Calculated properties

Calculations on a Si atom (bonded to 4 C at 1.87 to 1.93 Å; 3.0 Å from the defect's centre; 3.8 Å into the 4H-SiC from the interface) at a Si vacancy (charge +1; spin moment 1 μB; 2.2 Å into the 4H-SiC from the interface) in a stack of SiO₂ on (112̄0)-oriented SiC (4H polytype) with HSE06 ΔSCF (remark: atoms' shifts narrowly missed their lab check; one small model of the interface; the mean of any spin-split line; includes a wider rearrangement of the stack; atoms move off their sites; the frozen core made Si's shifts 12% too large in test molecules) yield a Si 2p binding energy shift with respect to the same atom without the defect of 0.50 eV.
With r2SCAN + T-matrix and Boltzmann transport, we obtain for carbon-site cobalt in 3C-SiC (1×10²⁰ defects per cm³, +2 charge state, spin 1/2, Co relaxed to an interstitial-like position next to its vacated site, excluding scattering by free carriers) (remark: this method missed its lab check on dopants that give free carriers; the defect's scattering is probably a little low; leaves out scattering by the defect's spin or reorientation; may not be converged in the phonon mesh; rough, as a distortion around the defect is nearly unstable) a κ_L (300 K, defect IFC perturbation only) of 163 W m⁻¹ K⁻¹.
Calculations on a Zn atom (with a share of the trapped electrons; neighbours O at 1.97, 1.99 and 2.05 Å; nearest metal Ga at 2.34 Å; 2.59 Å from the defect) at interstitial H (charge -1; as a hydroxyl; nearest metals Zn at 2.5 Å, Zn at 2.6 Å, Zn at 3.0 Å, Ga at 3.0 Å and Zn at 3.2 Å) in gallium zinc oxide (amorphous, 1 Ga per 1 Zn) with DFT (r2SCAN) (remark: such values missed their lab check; a learned potential made the glass; metals trap two of the electrons) yield a QCC C_Q for Zn-67 of -27.4 MHz and an electric-field-gradient (EFG) asymmetry η of 0.40.
With harmonic transition-state theory on r2SCAN+rVV10//rev-vdW-DF2, we obtain for the reaction AlH3(N(CH3)3)* → AlH3* + N(CH3)3* on Al-terminated NiAl(100) (remark: the same calculation in rev-vdW-DF2 missed its lab check on barriers) a base-10 logarithm of the forward reaction rate constant in s⁻¹ at 200 °C of 1.5, a base-10 logarithm of the forward reaction rate constant in s⁻¹ at 300 °C of 3.7, a base-10 logarithm of the forward reaction rate constant in s⁻¹ at 400 °C of 5.3, a log10 of the reverse rate coefficient in s⁻¹ per surface site at 300 °C, for unit coverages of the reacting species of 5.7 and a log₁₀ of the surface reaction probability per collision from the gas phase at 300 °C of 0.0.
Calculations on an O atom (bonded to 2 In and 2 Zn at 2.09 to 2.26 Å) in a-In–Ga–Zn–O with cation ratio In:Ga:Zn = 5:1:6 (non-defective cell, melt-quench realization 5) with DFT (r2SCAN) (remark: such values missed their lab check; a learned potential made the glass) yield a NQCC C_Q for ¹⁷O of 4.57 MHz and an electric-field-gradient (EFG) asymmetry η of 0.80.
With DFT (r2SCAN), we obtain for a Ga atom (neighbours O at 1.82, 1.87, 1.94 and 1.99 Å; nearest metal Ga at 2.91 Å; 2.08 Å from the defect) at an O vacancy with one H 2.7 Å away (charge 0; as H on metal; the missing O was bonded to 2 In and 2 Ga; the metals nearest to the vacant site are In at 1.9 Å, Ga at 2.1 Å, In at 2.2 Å, Ga at 2.5 Å and Ga at 3.6 Å) in amorphous In-Ga oxide (In:Ga = 2:1) (remark: not checked against measurements; a learned potential made the glass; this method's Ga and In couplings were 30 to 70% too small in two measured radicals; the isotropic part lacks core polarization; this form is never the stable one in HSE06) an isotropic ⁶⁹Ga hyperfine interaction A_iso of 599 MHz, a smallest-magnitude principal value of the ⁶⁹Ga hyperfine tensor of 567 MHz, a principal ⁶⁹Ga HFCC (middle in magnitude) of 568 MHz and a ⁶⁹Ga hyperfine principal value (largest in magnitude) of 662 MHz.
Calculations on an In atom (with a share of the trapped electrons; neighbours O at 2.18, 2.21, 2.22 and 2.22 Å; H at 2.14 Å; nearest metal Ga at 2.60 Å; 1.55 Å from the defect) at an O vacancy holding one H (charge -1; as H on metal; the missing O was bonded to 1 In, 2 Ga and 1 Zn; nearest metals In at 1.6 Å, Ga at 2.0 Å, Ga at 2.1 Å, Zn at 2.7 Å and Ga at 3.5 Å) in amorphous In-Ga-Zn oxide (In:Ga:Zn = 2:3:1) with LAK on r2SCAN geometries (remark: such values missed their lab check, which had only other elements; a learned potential made the glass; it may ionize in a larger cell; metals trap two of the electrons, and in HSE06 such forms are almost never as stable as charge +1) yield a QCC C_Q for In-115 of -245 MHz and an electric-field-gradient (EFG) asymmetry η of 0.52.
Calculations on the band of the scissor of AsH2 bonded to Si (one mode per cell) at the reacting site after the step AsH3(g) → AsH2* + H* (at the two atoms of one dimer (bare Si and bare Sn)) on bare silicon (001) surface with a 2×1 reconstruction (lateral cell size 2.4 nm²) with DFT (PBEsol) (remark: not checked against measurements; the product may have lower forms; rough, from few k-points) yield an I_IR per cell (in-plane, x + y) of 48 km/mol.